Simulation summary

Fe<sub>9</sub>Mo<sub>3</sub>Co<sub>2</sub> (Amm2), under 5 GPa pressure by EAM (force field) → cell volume per atom 12.0 A^3/atom
HfNbSe<sub>2</sub>Te<sub>2</sub> (P3m1) by r²SCAN+rVV10 → calculated bandgap energy 0.00 eV